Simulation summary

compound	case	method	remark	stable charge state q at E<sub>F</sub> = E<sub>V</sub> (Al<sub>0.25</sub>Ga<sub>0.75</sub>N) [e]	thermodynamically stable charge state at E<sub>F</sub> = E<sub>CBM</sub> in Al<sub>0.25</sub>Ga<sub>0.75</sub>N [e]
vacancy on the Ga site near the interface of SiO<sub>2</sub> on both polar surfaces of Al<sub>0.25</sub>Ga<sub>0.75</sub>N	1.2 Å into the Al0.25Ga0.75N from interface 2, the N face, (000-1), of Al0.25Ga0.75N against SiO2, at a site bonded to 4 N	hybrid DFT (HSE06)	one site in one model; shallow levels aren't counted; the defect moves or rebonds away from this site; includes a wider rearrangement of the stack	4	-3
interfacial N dangling bond backed by two Ga and one Al, with F added, in Si<sub>3</sub>N<sub>4</sub> on the polar faces of Al<sub>0.25</sub>Ga<sub>0.75</sub>N	1.1 Å into the Al0.25Ga0.75N from interface 2, the N face, (000-1), of Al0.25Ga0.75N against Si3N4	TASK	one site in one model; shallow levels aren't counted; a lower structure may be missing; the passivant doesn't stay bonded at the defect; the defect moves or rebonds away from this site; the carrier is trapped on other atoms nearby	4	-2
interstitial O near the Al<sub>2</sub>O<sub>3</sub>/Al<sub>0.25</sub>Ga<sub>0.75</sub>N(0001) interface	5.9 Å into the Al0.25Ga0.75N from interface 1, the Ga face, (0001), of Al0.25Ga0.75N against Al2O3, bonded to 1 Al + 3 Ga at charge +2, bonded to 1 Al + 2 Ga at charge -2	hybrid DFT (HSE06)	one site in one model; shallow levels aren't counted; includes a wider rearrangement of the stack; the defect moves or rebonds away from this site; its depth differs with its charge	2	-2